Computed values

PBEsol run on orthorhombic ZrSnO₃ (Amm2, no. 38), -0.5% equibiaxial strain in (010) finished: average volume per atom = 14.3 A^3/atom
optB88-vdW run on TiSi3O8 (P2/m), +1% biaxial strain in the (001) plane finished: average volume per atom = 8.8 A^3/atom